monoclinic HfO2 in P21/c, C on O's site next to Y on Hf's site, charge +2, spin 1/2, on the O site with 3 Hf at a mean 2.08 Å, about C1 symmetry, nucleus: Hf with 6 O at 2.06 to 2.22 Å and 1 C at 2.30 Å, 2.3 Å from the atom with the most spin
functional: PBEsol on HSE06 geometries
∫(ρ↑ − ρ↓) dV over the atom's Voronoi cell: 0.098 electrons

4H-SiC in P6₃mc, chlorine substituting for carbon adjacent to nitrogen substituting for carbon, 4H polytype, charge -1, spin 1/2, on the hexagonal site of C and the hexagonal site of C, about C1 symmetry, nucleus: Si with 4 C at 1.88 to 1.90 Å, 2.68 Å from the atom with the most spin
functional: PBEsol on HSE06 geometries
∫(ρ↑ − ρ↓) dV over the atom's Voronoi cell: 0.055 electrons

Si, bismuth substitutional adjacent to a tellurium substitutional, charge 0, spin 1/2, about C3v symmetry, nucleus: Si with 4 Si at 2.35 to 2.36 Å, 5.72 Å from the atom with the most spin, mean of 6 alike
functional: PBEsol on HSE06 geometries
remark: probably depends on the cell's size
∫(ρ↑ − ρ↓) dV over the atom's Voronoi cell: 0.006 electrons

baddeleyite (ZrO₂), palladium substituting for zirconium, charge -3, spin 1/2, about C1 symmetry, nucleus: Pd with 4 O at 2.09 to 2.26 Å, part of the defect and with the most spin
functional: r2SCAN on HSE06 geometries
∫(ρ↑ − ρ↓) dV over the atom's Voronoi cell: 0.727 electrons